Computed values

When ordered Ta0.5Nb0.5Mo [P2/m] is calculated with MACE-MPA-0 (machine-learned potential), the B_0 is 253 GPa.

We ran PET-OMAD-S (machine-learned potential) on KTlO2 [R-3m] and found that its B_0 is 78 GPa.

When HfTi2NbN4 [P-6m2] is calculated with PET-OMAD-S (machine-learned potential), the B_0 is 258 GPa.

We ran GGA-PBEsol on B3 BeSe and found that its B_0 is 79 GPa. As measured, BeSe (F-43m) has a bulk modulus of 92.2 GPa.

We ran GGA-PBEsol on zincblende GaAs (ε_biax = -1.2% in the (001) plane) and found that its B_0 is 74 GPa. Measurements on unstrained GaAs (cubic, F-43m) find a bulk modulus of 75 GPa.

We ran SevenNet-l3i5 (machine-learned potential) on Ti2NbCN2 [I4mm] and found that its B_0 is 265 GPa.

We ran DFT-LDA on AuCuAl [F-43m] and found that its B_0 is 131 GPa.

When fluorite-type BaCl2 is calculated with DFT-LDA, the B_0 is 39 GPa. When BaCl2 (Pnma) is measured, the bulk modulus is 47.2 GPa.